Calculated properties

- the reaction NH* + O* → OH* + N* on Ru(10-15): rev-vdW-DF2 (remark: not checked against measurements) ΔE_rxn (species adsorbed separately) 0.15 eV
- aqueous [Pt(SO4)(H2O)3], square planar, singlet, ligand bound by 1 sulfuryl O; ligand, in any protonation state: sulfate: ωB97M-V/SMD//B3LYP-D4 with no outer waters E_HOMO -9.702 eV, LUMO eigenvalue (state may have diffuse character) 0.465 eV, solvation energy ΔE_solv in implicit solvent -308.9 kJ/mol, total dipole μ_tot 25.55 D
- O-site N dopant in a-InGaZnO4 (270 K/ps quench), at an O site originally bonded to Ga at 1.88 Å, In at 2.08 Å, Zn at 2.28 Å, In at 2.36 Å: DD-PBE0 (remark: a learned potential made the glass; not checked against measurements, and a related check on crystals missed; a single hole may be bound too weakly; one site in one model) (0/1−) acceptor level below the conduction band 1.54 eV, (0/1−) acceptor level above the valence band 2.04 eV
- adsorbed Ti atom (Ti_ad) on free-standing monolayer 1T-HfS2: rev-vdW-DF2 (remark: such values missed their lab check) (1−/2−) double acceptor level above the valence band 1.55 eV, (1−/2−) double acceptor level below the conduction band -0.33 eV, charge-state transition energy E(-1/-2) on the absolute vacuum scale -4.97 eV
- In-Ga-Zn oxide (amorphous, 3:1:2 metal atomic ratio), O atom (bonded to 3 In and 1 Zn; 3.99 Å from the defect) at an O vacancy (charge 0; the missing O was bonded to 1 In, 1 Ga and 2 Zn; nearest metals Ga at 1.7 Å, In at 1.9 Å, Zn at 2.4 Å, Zn at 2.9 Å and Zn at 2.9 Å): HSE06 on r2SCAN geometries (remark: such values missed their lab check; a learned potential made the glass; includes a lasting rearrangement of the glass) ¹⁷O quadrupolar coupling constant C_Q -1.62 MHz
- gas-phase reaction Fe(acac)3 + NH3 → Fe(NH2)(acac)2 + Hacac, acac: acetylacetonato: transition-state theory on ωB97M(2)//PBE0-D3(BJ) (remark: not checked against measurements; the saddle lies below the separated products; a ground state's spin is unsure; a lower saddle may have been missed; the barrier from the reactants' complex may be much higher) log10 of the pseudo-first-order rate coefficient (s⁻¹) at 200 °C under 100 Pa of the co-reactant -7.2, log10 of the pseudo-first-order rate coefficient (s⁻¹) at 300 °C under 100 Pa of the co-reactant -5.6, log10 of the pseudo-first-order rate coefficient (s⁻¹) at 400 °C under 100 Pa of the co-reactant -4.4
- SiHBr3_ads on molybdenum (110): detailed balance with unit sticking on r2SCAN+rVV10//rev-vdW-DF2 (remark: the same calculation in rev-vdW-DF2 missed its lab check on binding energies; some starts fell apart, so it may be short-lived) log10 of the desorption rate constant in s⁻¹ at 200 °C 5.5, log10 of the desorption rate constant in s⁻¹ at 300 °C 7.3, log10 of the desorption rate constant in s⁻¹ at 400 °C 8.6
- the reaction CHCHC* → CCHC* + H* on Rh(111) precovered with 4.0 CH3C per nm², 1.01 nm² cell: RPBE//rev-vdW-DF2 transition-state energy relative to the adsorbed reactant 0.66 eV, reverse activation energy relative to the separately adsorbed products 0.54 eV, change in apparent activation energy relative to the clean surface, both measured from the gas phase 0.24 eV
- V_O in a-In-Ga-Zn-O (In:Ga:Zn = 10:1:1), Fermi level at the conduction band minimum, against ½O2: HSE06 (relaxed in HSE06) (remark: a learned potential made the glass; not checked against measurements; some of its traps are shallow in r2SCAN, and may ionise in a larger cell) formation energy standard deviation among defect sites, charge 0 0.44 eV
- LaF3(0001), top La atom (originally bonded to 9 F) carrying 3 Cl (the surface has 3 F fewer), 1.33 nm² cell: r2SCAN+rVV10 Bader charge of the La atom 2.33 e, total Bader charge of the ligands -2.22 e, outward movement of the La atom 0.02 Å, d_min(La–surface) 2.42 Å, remaining back-bond count of the La atom to the surface 6
- reaction Ta(N(CH3)2)4(NH2)* + H* → Ta(N(CH3)2)3(NH2)* + HN(CH3)2* on N-terminated ε-TaN(10-11): rev-vdW-DF2 (remark: a much lower path may exist) Ta-N bond length in the transition state (breaking bond) 2.58 Å, length of the forming N-H bond in the transition state 1.39 Å, rigid-slab imaginary frequency at the first-order saddle point, given as a positive number 1379 1/cm, net Bader charge of the adsorbate at the transition state 0.09 e, ZPE difference between transition state and initial state -0.03 eV
- polar o-Hf0.5Zr0.5O2 with 3.12% of the cations replaced by Mg and 1.56% of the O sites left vacant as compensation, clamped to the polar phase's (111) plane at +3% biaxial strain, in its own lowest orientation, one quasi-random Zr16Hf15MgO63 cell: r2SCAN+rVV10 average Bader charge of Mg 1.77 e, average Bader charge of Hf 2.73 e, average Bader charge of Zr 2.69 e, average Bader charge of O -1.36 e
- MoCl3Br⁺ + Cl + 2e⁻ channel in electron ionization of gaseous MoCl4Br: B2GP-PLYP-D3(BJ)//ωB97X-D3(BJ) (remark: not checked against measurements) minimum energy thermochemically required for the reaction at 0 K 10.50 eV
- clean Al(111), Si atom (bonded to 2 H and 2 Cl, and to Al of the surface) of intact adsorbed SiH2Cl2, coverage 0.91 per nm²: PBEsol ΔSCF on r2SCAN+rVV10 geometries (remark: not checked against measurements; partly dissociated, with a bond stretched by over 18%; at best metastable, as a reacted form is lower) EB(Si 2p3/2) + Φ(adsorbate-free surface) − EB(Si 2p3/2, Si bonded to 2 H and 2 Cl in SiH2Cl2 gas) -4.27 eV
- a regular O atom near the interface of amorphous HfO2 on amorphous InGaZnO4, 1.8 Å into the amorphous HfO2 from interface 2, total charge +1, reaction: O-H → H on another O, sought towards the channel's middle: r2SCAN + harmonic transition-state theory (remark: one path at one site in one model; only H's modes are counted; no tunnelling; not checked against measurements) KIE (kH/kD) of the forward reaction at 125 °C 3.4, KIE (kH/kD) of the forward reaction at 400 °C 2.2
- amorphous HfO2 surface bearing 6.7 OH groups per nm², HfCl4 adsorbed on a full inhibitor layer of acetylacetone (enol) (bound by Hacac + OH* → C5H7O2* + H2O; 3.3 per nm²), 1.19 nm² cell: r2SCAN+rVV10 (remark: one patch of a glass that a learned potential made; the adsorbed precursor has a lower state, perhaps behind a barrier) closest approach of the molecule's Cl to any surface H atom 2.27 Å, closest approach of the molecule's Hf to any inhibitor C atom 2.65 Å, Hf height of the precursor above the pristine layer's top heavy atom 1.1 Å, net Bader charge of the adsorbed molecule -0.09 e
- aqueous cleavage of the Sb-O bond of Sb(OH)2-OSb(OH)2 (a cluster model of the native oxide of a III-V compound of Sb) by H3PO4, 3 further explicit waters, etchant at 1 mol/L, associative path: LC-ωPBE-D3(BJ)/SMD//B3LYP-D4 (remark: this method missed its lab check; no saddle was found, so a constrained structure stands in for it) Gibbs free energy of TS2 (Sb–O bond cleavage) relative to the separated reactants at 25 °C 10.8 kJ/mol
- one added water molecule (whole or as two hydroxyls) in amorphous Ga-Zn oxide (Ga:Zn = 1:1), at a site beside a void where it rests at charge 0 as two hydroxyls, with O bonded to Ga at 2.01 Å, Zn at 2.10 Å, Ga at 2.14 Å, and O bonded to Ga at 2.01 Å, Zn at 2.04 Å: HSE06 (relaxed in HSE06) (remark: a learned potential made the glass; not checked against measurements, and a related check on crystals missed; one site in one model) ΔE(molecule → 2 OH) -0.22 eV
- an isolated pair of neutral Si and Mn atoms, lowest electronic state found: scalar-relativistic r2SCAN highest occupied molecular orbital energy at a separation of 1 Å -3.47 eV, highest occupied molecular orbital energy at a separation of 1.1 Å -3.44 eV, highest occupied molecular orbital energy at a separation of 1.2 Å -3.24 eV, highest occupied molecular orbital energy at a separation of 1.3 Å -3.81 eV, highest occupied molecular orbital energy at a separation of 1.4 Å -3.78 eV, highest occupied molecular orbital energy at a separation of 1.5 Å -4.05 eV
- clean NiAl(110) surface, surface Ni atom (bonded to 6 Al and 4 Ni, and to Ti of the adsorbate; 0.1 Å below the adsorbate-free surface's top heavy atom) beside intact adsorbed TiI4, coverage 1.08 per nm²: r2SCAN ΔSCF on r2SCAN+rVV10 geometries (remark: its lab check passed, but had no case like this; at best metastable, as a reacted form is lower) binding energy Eb of the nickel 2p3/2 level with respect to the Fermi energy after calibration to one experimental line 853.41 eV, Ni 2p3/2 BE shift from the substrate signal 0.54 eV, initial-state contribution to the Ni 2p3/2 core-level shift relative to the substrate peak 0.67 eV, Ni 2p3/2 final-state shift vs. the substrate line -0.13 eV
- La substituting for Hf paired with an O vacancy at the 180° domain wall on (100) in polar orthorhombic (Pca2₁) HfO2, with the tetragonal pattern kept and the polar layers in register, charge +1, defect at (0.5, 0, 0.5) and (0.25, -0.25, 0.75) of the non-polar parent's cell, 3-fold O site, one defect per 51 Å² of wall, wall moving with oxygen staying in its cation tetrahedron: r2SCAN on r2SCAN+rVV10 geometries (remark: not checked against measurements; depends on the cell's width) domain-wall motion barrier without the defect, for the same wall area 0.321 eV
- gaseous GaH2(NH3), name: amminedihydridogallium: binary-encounter-Bethe (BEB) theory on Hartree-Fock orbitals with an ωB97M-V threshold (remark: not checked against measurements) maximum total ionisation cross section by electron impact 7.48 Å², peak position of the electron-impact ionization cross section 66 eV
- Ga-site-doped GaAs (F-43m) with 6.9×10²⁰ Mg atoms per cm³ (3.12% of that sublattice), periodic array of neutral dopants, at the undoped r2SCAN lattice, no spin-orbit coupling: DFT (r2SCAN) (remark: the same calculation in HSE06 missed its lab check) calculated doping-induced change in the separation of the host-like conduction and valence band edges 0.019 eV
- aqueous cleavage of the Si-Si bond of Si(OH)3-SiH2BH3⁻ (a cluster model of boron-doped silicon) by F⁻, 3 further explicit waters, etchant at 1 mol/L, associative path: LC-ωPBE-D3(BJ)/SMD//B3LYP-D4 (remark: this method missed its lab check; the change with temperature is unreliable; continuum solvation is poor at so high a charge) common logarithm of the transition-state theory (TST) rate per bond per second in 1 molar etchant at 80 °C -9.0
- gaseous HfI(NMe2)2⁻, singlet, anion of: bis(dimethylamido)iodohafnium: ωB97X-D3(BJ) vibrational zero-point energy 4.419 eV
- vacuum-separated ZrO2 (111) slab containing 5 cation layers and constructed from the monoclinic structure (space group P21/c), with 1 NH3 taken up on each face per 49 Å² cell: r2SCAN+rVV10 (remark: not checked against measurements) effective coordination number in cation layer 1 from the surface, averaged over both faces 5.8, effective coordination number in cation layer 2 from the surface, averaged over both faces 6.6, effective coordination number in cation layer 3 from the surface, averaged over both faces 6.7
- isolated neutral Cr–Zn atom pair, lowest electronic state found, classical scattering by the repulsive part of the potential, by centre-of-mass energy: scalar-relativistic PBE0 (remark: not checked against measurements) elastic momentum-transfer cross section Qm at 100 eV 3.51 Å², elastic momentum-transfer cross section Qm at 300 eV 2.07 Å², elastic momentum-transfer cross section Qm at 1000 eV 1.07 Å², elastic momentum-transfer cross section Qm at 3000 eV 0.562 Å²
- a shorted capacitor of tetragonal (P4mm) BaTiO3 (001) between SrO-ended SrVO3(001) electrodes, 17 cation planes thick, ending in TiO2, cubic perovskite SrVO3 strained to fit the film, abrupt single-domain model, planes counted from the interface that the polarization points away from: r2SCAN+rVV10 (remark: not checked against measurements) out-of-plane polar displacement of cations relative to anions in cation layer 13 0.10 Å, out-of-plane polar displacement of cations relative to anions in cation layer 14 0.08 Å, out-of-plane polar displacement of cations relative to anions in cation layer 15 0.09 Å, out-of-plane polar displacement of cations relative to anions in cation layer 16 0.08 Å, out-of-plane polar displacement of cations relative to anions in cation layer 17 0.04 Å
- wurtzite zinc oxide, v_Zn-Cu_Zn pair, charge +1, spin 2, about C1 symmetry, nucleus: O with 1 Cu at 1.82 Å and 2 Zn at 1.95 Å, 1.82 Å from the atom with the most spin: hybrid DFT (HSE06) (remark: the ground state is unsure; sensitive to the k-mesh) Np↑ − Np↓ in the atom's PAW sphere 0.350 electrons
- isolated neutral Ca–Br atom pair, lowest electronic state found, relative to the separate atoms: scalar-relativistic CCSD(T) (remark: not checked against measurements) interatomic potential at 1.6 Å 12.76 eV, interatomic potential at 1.8 Å 4.166 eV, interatomic potential at 2 Å -0.291 eV, interatomic potential at 2.2 Å -2.433 eV
- HfHN/HfN(100) with mixed Hf/N termination: optB88-vdW//rev-vdW-DF2 (remark: the same calculation in rev-vdW-DF2 missed its lab check; the program warned about an electronic state) formation energy, ΔE_form, using solid Hf, NH3 gas and H2 gas as references -0.73 eV
- one added water molecule (whole or as two hydroxyls) in amorphous In-Ga oxide (In:Ga = 1:1), at a site beside a void where it rests at charge 0 as two hydroxyls, with O bonded to In at 2.13 Å, In at 2.21 Å, and O bonded to In at 2.13 Å, In at 2.14 Å: HISS (remark: a learned potential made the glass; not checked against measurements, and a related check on crystals missed; one site in one model) ΔE(molecule → 2 OH) -0.64 eV